Computed values

When Fe3MnTi4 (P4/mmm) is calculated with r²SCAN, the total magnon bandwidth W_mag is 456 meV.
When RuFeTaSc (P4mm) is calculated with r²SCAN, the total magnon bandwidth W_mag is 257 meV and the highest magnon speed is 32 km s⁻¹.
We ran r²SCAN on HfZrFe2 (P4/mmm) and found that its total magnon bandwidth W_mag is 388 meV and its highest magnon speed is 74 km s⁻¹.
We ran r²SCAN on CuMnWO6 (P42nm) and found that its total magnon bandwidth W_mag is 77 meV.
When Fe12SrO19 (P63/mmc) is calculated with r²SCAN, the total magnon bandwidth W_mag is 185 meV.
We ran r²SCAN on Co2Na5O5 (C2/c) and found that its total magnon bandwidth W_mag is 62 meV and its smallest spin wave velocity is 2.1 km s⁻¹.